First-principles data

Q: What does PBEsol give for LaGa₂AlSb₄ (C2/m, #12) (remark: without LO-TO splitting)?
A: The highest zone-center phonon is 193 cm-1.

Task: estimate the PBEsol result for Sc₃RuGa₃Ge₂ (P6̄2m, #189) (remark: without LO-TO splitting).
Answer: highest zone-center phonon 260 cm-1

Task: estimate the r2SCAN result for ordered Mo₀.₇₅W₀.₂₅O₃ (Cm, #8) (at 6 GPa) (remark: without LO-TO splitting).
Answer: highest zone-center phonon 1065 cm-1

Q: What does PBEsol give for Cu₄MnSe₄ (I4̄2m, #121) (remark: without LO-TO splitting)?
A: The highest zone-center phonon is 257 cm-1.

Q: What does PET-OMat-S (machine-learned potential) give for ordered In₀.₇₅Ga₀.₂₅Se₀.₂₅S₀.₇₅ (Pm, #6) (-3% biaxial strain in the (001) plane) (remark: without LO-TO splitting)?
A: The highest zone-center phonon is 326 cm-1.

Task: estimate the r2SCAN result for BaP (P6̄2m, #189) (remark: without LO-TO splitting).
Answer: highest zone-center phonon 430 cm-1

Q: What does HSE06 give for MoNi₃ (R3̄m, #166) (remark: doubtful: the cell isn't fully relaxed; without LO-TO splitting)?
A: The highest zone-center phonon is 255 cm-1.

Task: estimate the r2SCAN result for Sc6PtAl2 (P-62m) (remark: without LO-TO splitting).
Answer: highest zone-center phonon 267 cm-1

Task: estimate the PBEsol result for TiNbGaAl (Pmmm, #47) (+2% biaxial strain in the (100) plane) (remark: without LO-TO splitting).
Answer: highest zone-center phonon 321 cm-1

Task: estimate the PBEsol result for Sc6Sn2O (P-3m1) (remark: without LO-TO splitting).
Answer: highest zone-center phonon 410 cm-1

Q: What does rVV10 give for TaPt₂SSe₅ (P3m1, #156) (at 1 GPa) (remark: without LO-TO splitting)?
A: The highest zone-center phonon is 303 cm-1.

Q: What does r2SCAN give for CaReF₆ (R3̄, #148) (remark: without LO-TO splitting)?
A: The highest zone-center phonon is 650 cm-1.